Simulation summary

Formula; Case; Method; Remark; ΔM_spin of the FM slab upon adsorption [μB per molecule]
bare Co(0001); ordered monolayer of the thiol C12H10S (R-SH → RS* + ½ H2, R = biphenyl-4-yl), 4.76 molecules per nm², 2 per cell; optB88-vdW on rev-vdW-DF2 geometries; "not checked against measurements; uncertain by about 0.2 μB"; -0.5
Ni(111) (clean surface); ordered monolayer of the phosphonic acid C6H7O3P (R-PO(OH)2 → RPO3* + H2, R = phenyl), molecular coverage 3.21 nm⁻², 1 per periodic cell; BEEF-vdW on rev-vdW-DF2 geometries; "not checked against measurements; uncertain by about 0.2 μB"; 0.5